{"formula": "a free-standing (100) film of 8 cation layers cut from tetragonal (P42/nmc) HfO2", "case": "indexed on a 3.6 × 3.6 × 5.2 Å cell, with 1 × (3 O replaced by 2 N) on each face per 37 Å² cell", "xc": "r2SCAN+rVV10", "remark": "not checked against measurements; it may have no barrier to the lower form; only metastable", "(d_1,2 − d_bulk)/d_bulk for cation planes numbered from the surface (mean over both sides of the slab) [%]": -8.6, "(d_2,3 − d_bulk)/d_bulk for cation planes numbered from the surface (mean over both sides of the slab) [%]": -5.0, "(d_3,4 − d_bulk)/d_bulk for cation planes numbered from the surface (mean over both sides of the slab) [%]": 6.9, "(d_4,5 − d_bulk)/d_bulk for cation planes numbered from the surface (mean over both sides of the slab) [%]": -5.7}